Calculated properties

| crystal | symmetry | case | functional | result |
|---|---|---|---|---|
| (010) Zn2RhIr2Y3Mg surface | Amm2, no. 38 | 18.5 Å film | r2SCAN meta-GGA | mean distance to the closest neighbouring atom 2.704 angstrom; extent of the slab's atomic coordinates along the surface normal 17.32 angstrom; shortest nearest-neighbor distance 2.548 angstrom |
| WZrPdSe6 | Cm, no. 8 | two-dimensional crystal, 2 layers | r2SCAN+D3(BJ) | mean distance to the closest neighbouring atom 2.526 angstrom; vertical distance between the top and bottom atoms 10.02 angstrom; mean interlayer distance 6.133 angstrom |
| (100) Pb5S3SeTe surface | Imm2, no. 44 | 4.3 Å film | r2SCAN meta-GGA | mean distance to the closest neighbouring atom 2.750 angstrom; extent of the slab's atomic coordinates along the surface normal 2.446 angstrom; shortest nearest-neighbor distance 2.681 angstrom |
| (11-20) TiHf3P4 surface | P3m1, no. 156 | 5.4 Å film | r2SCAN meta-GGA | mean distance to the closest neighbouring atom 2.443 angstrom; extent of the slab's atomic coordinates along the surface normal 4.014 angstrom; shortest nearest-neighbor distance 2.327 angstrom |
| ZrTi3N4 | I4/mmm | (100) surface, 8.6 Å film | r2SCAN meta-GGA | mean distance to the closest neighbouring atom 2.068 angstrom; extent of the slab's atomic coordinates along the surface normal 6.627 angstrom; shortest nearest-neighbor distance 1.983 angstrom |
| Ti2ZnAl3 | Cmmm | (100) surface, 7.7 Å film | r2SCAN meta-GGA | mean distance to the closest neighbouring atom 2.718 angstrom; extent of the slab's atomic coordinates along the surface normal 5.811 angstrom; shortest nearest-neighbor distance 2.697 angstrom |
| (001) Sn2Pd8Pt surface | Immm, no. 71 | 11.8 Å film | r2SCAN meta-GGA | mean distance to the closest neighbouring atom 2.681 angstrom; extent of the slab's atomic coordinates along the surface normal 10.23 angstrom; shortest nearest-neighbor distance 2.632 angstrom |
| Bi2Sb2S3Te3 | P2/m, no. 10 | two-dimensional crystal, 3 layers | HSE06+D3 | mean distance to the closest neighbouring atom 2.760 angstrom; vertical distance between the top and bottom atoms 28.12 angstrom; mean interlayer distance 10.22 angstrom |
| Hf2CrSi2 | P4/mbm | (100) surface, 9.6 Å film | DFT (PBEsol) | mean distance to the closest neighbouring atom 2.526 angstrom; extent of the slab's atomic coordinates along the surface normal 8.457 angstrom; shortest nearest-neighbor distance 2.405 angstrom |
| TiNb3C2As2 | P3m1 | (11-20) surface, 4.9 Å film | r2SCAN meta-GGA | mean distance to the closest neighbouring atom 2.240 angstrom; extent of the slab's atomic coordinates along the surface normal 3.987 angstrom; shortest nearest-neighbor distance 2.078 angstrom |
| ZrCo4P2 | P42/mnm | (001) surface, 8.7 Å film | DFT (PBEsol) | mean distance to the closest neighbouring atom 2.265 angstrom; extent of the slab's atomic coordinates along the surface normal 7.183 angstrom; shortest nearest-neighbor distance 2.178 angstrom |
| (001) SnCaS2 surface | P4/nmm, no. 129 | 11.4 Å film | HSE06 hybrid DFT | mean distance to the closest neighbouring atom 2.718 angstrom; extent of the slab's atomic coordinates along the surface normal 8.410 angstrom; shortest nearest-neighbor distance 2.686 angstrom |